Computed values

1. rubidium silver oxide (RbAgO$_2$) [Pmmm], N$_{O}$, 1 in 16: GGA-PBEsol substitutional energy 3.63 eV
2. MgZnS2 [P-4m2], Cu substituting for Mg, 1 in 8: GGA-PBEsol substitutional energy 3.06 eV
3. intermetallic Ti$_2$Ru [P4/mmm], Ag$_{Ru}$, 1 in 8: OFR2 (remark: doubtful: it includes the strain energy of another functional's geometry) substitutional energy 2.14 eV
4. HfTi$_3$C$_2$Se$_2$ [P3m1], B$_{C}$ (next to 3 Hf and 3 Ti), 1 in 8: HSE (remark: doubtful: it includes the strain energy of another functional's geometry) substitutional energy 0.54 eV
5. scandium rhodium germanide (ScRhGe) [Pnma], Ti$_{Sc}$, 1 in 8: WC (remark: doubtful: it includes the strain energy of another functional's geometry) substitutional energy 0.83 eV
6. intermetallic HfCrRuAl [F$\bar{4}$3m], Mo$_{Cr}$, 1 in 8: GAM substitutional energy 0.94 eV
7. Ni3Si [Pm-3m], Mg substituting for Si, 1 in 8: r²SCAN substitutional energy 1.70 eV
8. chromium germanide (Cr$_3$Ge) [Pm$\bar{3}$n], Co$_{Ge}$, 1 in 8: HSE (remark: doubtful: it includes the strain energy of another functional's geometry) substitutional energy 2.14 eV